DFT results

a vacuum-separated ZrO₂ (100) slab containing 8 cation planes and constructed from the tetragonal structure (space group P42/nmc) (orientation given for a 3.6 × 3.6 × 5.2 Å bulk cell, each surface carrying 1 adsorbed NH₃ per 37 Å²) was studied in r²SCAN+rVV10 (remark: not checked against measurements; it may have no barrier to the lower form; only metastable), where its energy above the lowest structure found for this film equals 41 meV per cation.